First-principles data

When MnO2 [I4_1/amd] is calculated with DFT-PBE (remark: not the ground state; doubtful), the density of states within about 0.2 eV of the Fermi level is 0.150 states/eV per atom and the spin polarisation near the Fermi level is 99.12 %.